Computed values

When Ni3Pt5Co2 [C2/m] is calculated with PET-OMat-S (machine-learned potential), the modulus of rigidity (Hill average) is 93.39 GPa, the Hill-averaged Young's modulus is 241.7 GPa, the νH is 0.294, the isotropic aggregate VP is 4.506 km s⁻¹, the polycrystalline transverse sound velocity is 2.434 km s⁻¹ and the Debye temperature from elastic constants is 340.8 K.
When Ge4Sn3Si3C6 [Cm] is calculated with PET-MAD-S 1.6 (machine-learned potential), the modulus of rigidity (Hill average) is 78.67 GPa, the Hill-averaged Young's modulus is 196.1 GPa, the maximum zone-centre phonon frequency ω_max of the modelled cell is 844.1 cm⁻¹, the mixing energy relative to Ge2Si3C3 and Ge2Sn3C3 in the Pm structure is 35.49 meV/atom, the νH is 0.246 and the isotropic aggregate VP is 6.515 km s⁻¹.